Calculations on the gas-phase reaction Ti(C5Me5)(NMe2)3 → Ti(C5Me5)H(NMe2)2 + MeN=CH2 with transition-state theory on ωB97M-V//PBE0-D3(BJ) (remark: not checked against measurements) yield a log10 of the high-pressure-limit rate constant in s⁻¹ at 200 °C of -10.0, a log10 of the high-pressure-limit rate constant in s⁻¹ at 300 °C of -6.0 and a log10 of the high-pressure-limit rate constant in s⁻¹ at 400 °C of -3.2.
Calculations on an O atom (neighbours Ga at 1.96 Å (which has 4 O), Ga at 1.97 Å (5 O), In at 2.43 Å (6 O), In at 2.44 Å (7 O); 2.55 Å from the defect) at interstitial H (charge -1; as H on metal; nearest metals Ga at 1.7 Å, In at 1.9 Å, In at 3.0 Å, Ga at 3.0 Å and In at 3.2 Å) in amorphous In-Ga-Zn-O (In:Ga:Zn = 2:1:2) with r²SCAN (remark: such values missed their lab check; a learned potential made the glass; usually not the lowest form at this charge) yield a ¹⁷O quadrupole coupling C_Q (eQV_zz/h) of -2.93 MHz and a quadrupole asymmetry parameter η of 0.64.